Calculated properties

a 5-layer stack of MoS2 in AbA CaC AcA BaB AbA stacking (stacking listed bottom to top, anions in uppercase) was studied in DFT (LDA) (remark: not checked against measurements; the LDA lacks long-range dispersion), where its E_b per interface equals 12.72 meV Å⁻².